| Formula | Symmetry | Method | Remark | Energy of mixing from BaMo3Te3 and KMo3Te3 in the P63/m structure [meV/atom] |
|---|---|---|---|---|
| Mo₆BaKTe₆ | P-6, No. 174 | optB86b-vdW | doubtful: it includes the strain energy of another functional's geometry | -6.301 |